## CoPd5 (P-62m, no. 189), +0.75% biaxial strain parallel to (10-10)
GGA-PBEsol results
lowest optical-branch frequency at the BZ center (negative for an imaginary mode): 100.2 cm-1

## AlWN3 (P2_1/m, no. 11)
DD-RSH-CAM results
calculated E_g: 2.9 eV